Computed values

- RuLu (Pm-3m): PBEsol + Boltzmann transport with electron-phonon scattering (remark: the same calculation in r2SCAN missed its lab check) resistivity due to electron-phonon scattering at 295 K 9.19 μΩ-cm, electron mean free path at 295 K, ρλ/ρph 7.09 nm
- AlB2-type lutetium diboride: PBEsol + Boltzmann transport with electron-phonon scattering (remark: the same calculation in r2SCAN missed its lab check) phonon-limited electrical resistivity along a at 295 K 8.73 μΩ-cm, electrical resistivity due to phonon scattering at 295 K, current along c 9.85 μΩ-cm, phonon-limited electrical resistivity at 295 K from the direction-averaged conductivity 9.08 μΩ-cm, electron mean free path at 295 K, ρλ/ρph 11.1 nm
- Ni3Sn (P63/mmc): r²SCAN + Boltzmann transport (remark: this method missed its lab check) phonon-limited electrical resistivity along a at 295 K 16.9 μΩ-cm, electrical resistivity due to phonon scattering at 295 K, current along c 6.91 μΩ-cm, direction-averaged phonon-limited resistivity at 295 K 11.4 μΩ-cm
- B2 CuY: PBEsol + Boltzmann transport with electron-phonon scattering (remark: the same calculation in r2SCAN missed its lab check) resistivity due to electron-phonon scattering at 295 K 17.1 μΩ-cm, electron mean free path at 295 K, ρλ/ρph 6.50 nm
- Pd2B (Pnnm): PBEsol + Boltzmann transport (remark: the same calculation in r2SCAN missed its lab check) phonon-limited electrical resistivity along a at 295 K 9.97 μΩ-cm, electrical resistivity due to phonon scattering at 295 K, current along b 7.39 μΩ-cm, electrical resistivity due to phonon scattering at 295 K, current along c 22.7 μΩ-cm, direction-averaged phonon-limited resistivity at 295 K 10.7 μΩ-cm
- B11 AgZr (P4/nmm): RPBE + Boltzmann transport with electron-phonon scattering (remark: the same calculation in r2SCAN missed its lab check) phonon-limited electrical resistivity along a at 295 K 16.1 μΩ-cm, electrical resistivity due to phonon scattering at 295 K, current along c 18.4 μΩ-cm, phonon-limited electrical resistivity at 295 K from the direction-averaged conductivity 16.8 μΩ-cm, electron mean free path at 295 K, ρλ/ρph 8.21 nm
- RhB (P63/mmc): r²SCAN + Boltzmann transport with electron-phonon scattering (remark: this method missed its lab check) phonon-limited electrical resistivity along a at 295 K 8.57 μΩ-cm, electrical resistivity due to phonon scattering at 295 K, current along c 5.64 μΩ-cm, phonon-limited electrical resistivity at 295 K from the direction-averaged conductivity 7.31 μΩ-cm, electron mean free path at 295 K, ρλ/ρph 25.4 nm
- scandium monogermanide (Cmcm), axes c < a < b: PBEsol + Boltzmann transport with electron-phonon scattering (remark: the same calculation in r2SCAN missed its lab check) phonon-limited electrical resistivity along a at 295 K 55.3 μΩ-cm, electrical resistivity due to phonon scattering at 295 K, current along b 29.5 μΩ-cm, electrical resistivity due to phonon scattering at 295 K, current along c 9.93 μΩ-cm, phonon-limited electrical resistivity at 295 K from the direction-averaged conductivity 19.7 μΩ-cm, electron mean free path at 295 K, ρλ/ρph 8.54 nm
- body-centered cubic strontium: RPBE + Boltzmann transport with electron-phonon scattering resistivity due to electron-phonon scattering at 295 K 25.4 μΩ-cm, electron mean free path at 295 K, ρλ/ρph 11.8 nm
- fluorite-type niobium dihydride (Fm-3m): r²SCAN + Boltzmann transport with electron-phonon scattering (remark: this method missed its lab check) resistivity due to electron-phonon scattering at 295 K 12.9 μΩ-cm, electron mean free path at 295 K, ρλ/ρph 6.32 nm
- epsilon-dititanium nitride (P42/mnm): RPBE + Boltzmann transport (remark: the same calculation in r2SCAN missed its lab check) phonon-limited electrical resistivity along a at 295 K 38.2 μΩ-cm, electrical resistivity due to phonon scattering at 295 K, current along c 14.1 μΩ-cm, direction-averaged phonon-limited resistivity at 295 K 24.3 μΩ-cm
- Ta3B2 (P4/mbm): r²SCAN with spin–orbit coupling + Boltzmann transport (remark: the same calculation in r2SCAN missed its lab check) phonon-limited electrical resistivity along a at 295 K 12.0 μΩ-cm, electrical resistivity due to phonon scattering at 295 K, current along c 6.81 μΩ-cm, direction-averaged phonon-limited resistivity at 295 K 9.57 μΩ-cm
- CdBa (Pm-3m): RPBE + Boltzmann transport with electron-phonon scattering (remark: the same calculation in r2SCAN missed its lab check) resistivity due to electron-phonon scattering at 295 K 25.3 μΩ-cm, electron mean free path at 295 K, ρλ/ρph 6.93 nm
- D022 Pd3Ta: r²SCAN + Boltzmann transport (remark: this method missed its lab check) phonon-limited electrical resistivity along a at 295 K 8.87 μΩ-cm, electrical resistivity due to phonon scattering at 295 K, current along c 12.3 μΩ-cm, direction-averaged phonon-limited resistivity at 295 K 9.78 μΩ-cm
- Al3Ni5 (Cmmm), with the a axis shorter than b: PBEsol + Boltzmann transport (remark: the same calculation in r2SCAN missed its lab check) phonon-limited electrical resistivity along a at 295 K 11.5 μΩ-cm, electrical resistivity due to phonon scattering at 295 K, current along b 18.1 μΩ-cm, electrical resistivity due to phonon scattering at 295 K, current along c 11.2 μΩ-cm, direction-averaged phonon-limited resistivity at 295 K 12.9 μΩ-cm
- CsCl-type RuSc: PBEsol + Boltzmann transport with electron-phonon scattering (remark: the same calculation in r2SCAN missed its lab check) resistivity due to electron-phonon scattering at 295 K 8.13 μΩ-cm, electron mean free path at 295 K, ρλ/ρph 7.53 nm
- PdLa (Cmcm): RPBE + Boltzmann transport (remark: the same calculation in r2SCAN missed its lab check) phonon-limited electrical resistivity along a at 295 K 21.4 μΩ-cm, electrical resistivity due to phonon scattering at 295 K, current along b 26.6 μΩ-cm, electrical resistivity due to phonon scattering at 295 K, current along c 15.4 μΩ-cm, direction-averaged phonon-limited resistivity at 295 K 20.1 μΩ-cm
- SrGa2 (P6/mmm): r²SCAN + Boltzmann transport with electron-phonon scattering (remark: this method missed its lab check) phonon-limited electrical resistivity along a at 295 K 21.6 μΩ-cm, electrical resistivity due to phonon scattering at 295 K, current along c 52.8 μΩ-cm, phonon-limited electrical resistivity at 295 K from the direction-averaged conductivity 26.9 μΩ-cm, electron mean free path at 295 K, ρλ/ρph 7.82 nm
- Heusler ScCu2In (Fm-3m): r²SCAN + Boltzmann transport (remark: this method missed its lab check) resistivity due to electron-phonon scattering at 295 K 14.0 μΩ-cm, resistivity due to electron-phonon scattering at 373 K 17.8 μΩ-cm, resistivity due to electron-phonon scattering at 673 K 31.8 μΩ-cm
- InMgLi2 (Fm-3m): r²SCAN with spin–orbit coupling + Boltzmann transport (remark: the same calculation in r2SCAN missed its lab check) resistivity due to electron-phonon scattering at 295 K 9.03 μΩ-cm, resistivity due to electron-phonon scattering at 373 K 11.7 μΩ-cm, resistivity due to electron-phonon scattering at 673 K 21.9 μΩ-cm
- Ni2CaP2 (I4/mmm): PBEsol + Boltzmann transport (remark: the same calculation in r2SCAN missed its lab check) phonon-limited electrical resistivity along a at 295 K 16.1 μΩ-cm, electrical resistivity due to phonon scattering at 295 K, current along c 8.07 μΩ-cm, direction-averaged phonon-limited resistivity at 295 K 12.1 μΩ-cm
- CsCl-type CaHg (Pm-3m): PBEsol + Boltzmann transport with electron-phonon scattering (remark: the same calculation in r2SCAN missed its lab check) resistivity due to electron-phonon scattering at 295 K 10.8 μΩ-cm, electron mean free path at 295 K, ρλ/ρph 9.74 nm
- NiAs-type platinum monobismuthide (P63/mmc): r²SCAN with spin–orbit coupling + Boltzmann transport (remark: the same calculation in r2SCAN missed its lab check) phonon-limited electrical resistivity along a at 295 K 13.8 μΩ-cm, electrical resistivity due to phonon scattering at 295 K, current along c 20.2 μΩ-cm, direction-averaged phonon-limited resistivity at 295 K 15.5 μΩ-cm
- hexagonal niobium diboride: PBEsol + Boltzmann transport (remark: the same calculation in r2SCAN missed its lab check) phonon-limited electrical resistivity along a at 295 K 8.45 μΩ-cm, electrical resistivity due to phonon scattering at 295 K, current along c 8.21 μΩ-cm, direction-averaged phonon-limited resistivity at 295 K 8.37 μΩ-cm
- GaAuLi2 (F-43m): PBEsol + Boltzmann transport (remark: the same calculation in r2SCAN missed its lab check) resistivity due to electron-phonon scattering at 295 K 8.19 μΩ-cm, resistivity due to electron-phonon scattering at 373 K 10.6 μΩ-cm, resistivity due to electron-phonon scattering at 673 K 19.6 μΩ-cm
- L21 AlHfCu2: RPBE + Boltzmann transport (remark: the same calculation in r2SCAN missed its lab check) resistivity due to electron-phonon scattering at 295 K 13.5 μΩ-cm, resistivity due to electron-phonon scattering at 373 K 17.3 μΩ-cm, resistivity due to electron-phonon scattering at 673 K 31.5 μΩ-cm
- SnNi2Mg (Fm-3m): PBEsol + Boltzmann transport (remark: the same calculation in r2SCAN missed its lab check) resistivity due to electron-phonon scattering at 295 K 8.11 μΩ-cm, resistivity due to electron-phonon scattering at 373 K 10.4 μΩ-cm, resistivity due to electron-phonon scattering at 673 K 18.9 μΩ-cm
- L21 SnHfNi2: RPBE + Boltzmann transport with electron-phonon scattering (remark: the same calculation in r2SCAN missed its lab check) resistivity due to electron-phonon scattering at 295 K 40.1 μΩ-cm, electron mean free path at 295 K, ρλ/ρph 3.40 nm
- L21 AlTaNi2: RPBE + Boltzmann transport (remark: the same calculation in r2SCAN missed its lab check; the lattice has imaginary phonons at 295 K in one or more functionals; the mean free path is too short for Boltzmann transport to be reliable) resistivity due to electron-phonon scattering at 295 K 62.0 μΩ-cm, resistivity due to electron-phonon scattering at 373 K 77.5 μΩ-cm, resistivity due to electron-phonon scattering at 673 K 131 μΩ-cm
- Rh (Fm-3m): RPBE + Boltzmann transport with electron-phonon scattering resistivity due to electron-phonon scattering at 295 K 4.95 μΩ-cm, electron mean free path at 295 K, ρλ/ρph 6.68 nm
- In2PtLi (Fm-3m): RPBE + Boltzmann transport with electron-phonon scattering (remark: the same calculation in r2SCAN missed its lab check) resistivity due to electron-phonon scattering at 295 K 9.36 μΩ-cm, electron mean free path at 295 K, ρλ/ρph 13.9 nm
- CrB-type molybdenum monoboride: PBEsol + Boltzmann transport (remark: the same calculation in r2SCAN missed its lab check) phonon-limited electrical resistivity along a at 295 K 15.1 μΩ-cm, electrical resistivity due to phonon scattering at 295 K, current along b 11.9 μΩ-cm, electrical resistivity due to phonon scattering at 295 K, current along c 10.4 μΩ-cm, direction-averaged phonon-limited resistivity at 295 K 12.2 μΩ-cm